Calculated properties

r2SCAN+rVV10 predicts that Pb2HgSe3 in R3m has a calculated energy band gap of 0.67 eV.
DFT-r2SCAN predicts that hexagonal B3 N1 O11 Si4 in P-6 has a bulk modulus of 42 GPa.
DFT-PBEsol predicts that the (110) surface of cubic Al3 Si1 in Pm-3m has a work function of 4.23 eV.
DFT-r2SCAN gives cubic niobium monoxide in Pm-3m a shear modulus G of 159 GPa and an elastic modulus (E) of 395 GPa.
r2SCAN+rVV10 gives monoclinic Ge5 P6 Se18 Sr1 in Pc a volume per atom of 25.4 Å³/atom.
Boltzmann equation in r2SCAN predicts that hexagonal Co1 Sb1 Zr1 in P6_3mc (remark: without scattering by electrons; metallic, and in good metals electrons carry most of the heat; the lattice part leaves out scattering by electrons, so may be too high) has a ratio of maximum to minimum directional lattice thermal conductivity at 300 K from the Boltzmann transport equation with the r2SCAN functional of 1.18, a lowest directional κL at 300 K (r2SCAN, phonon BTE) of 9.64 W/m·K and an orientationally averaged κ_lat at 300 K from r2SCAN of 10.2 W/m·K. Experimentally, Co1 Sb1 Zr1 (half-Heusler, F-43m) has a thermal conductivity of 21 W/(m K) (323 K, undoped).
DFT-HSE06 predicts that V2I5Br in Pmmn has a calculated energy band gap of 1.10 eV.
DFT-r2SCAN predicts that triclinic Au3 Gd1 O6 in P-1 (remark: the magnetic order is undecided) has a maximum local moment m_max of 6.89 Bohr magnetons, a magnetic polarization J of 0.00 T and an energy gain of the FM state over the most stable alternative spin configuration of 0.0 meV per magnetic atom.
DFT-HSE06 predicts that trigonal Be2 C4 Si1 W2 in P3m1 has a D_calc of 9.43 g/cc and an energy above the convex hull of competing phases of 289 meV per atom.
r2SCAN, from the Fermi surface gives MgTi3N4 in Pm-3m a mean plasma energy ħω_p of 5.58 eV.
r2SCAN+D4 predicts that trigonal germanium selenide in P3m1 has a formation energy from the elements of -0.18 eV/atom. When GeSe (Pnma) is measured, the formation enthalpy is -50.3 kJ/mol (298.15 K, fluorine combustion calorimetry).
DFT-HSE06 predicts that tetragonal Cd1 Ga2 P4 Sn1 in I-4 has a calculated energy band gap of 1.52 eV.
r2SCAN+rVV10 predicts that rhombohedral Ba3 Bi7 K4 O21 in R3 has a D_calc of 7.34 g/cc, an energy above the convex hull of competing phases of -6 meV per atom, an E_coh per atom of 4.20 eV/atom and a density of states at the Fermi energy of 0.06 per eV per atom.
DFT-r2SCAN gives tetragonal ordered LiTlHg0.5Cd0.5S2 in P-4m2 a D_calc of 6.16 g/cc, an energy above the convex hull of competing phases of 59 meV per atom and an E_coh per atom of 2.80 eV/atom.
r2SCAN+U gives orthorhombic O20 Ta2 Ti3 V4 W1 in Cmm2 a calculated energy band gap of 0.89 eV.
DFT-r2SCAN gives W3Mo2Te6S4 in P1 a bulk modulus of 28 GPa.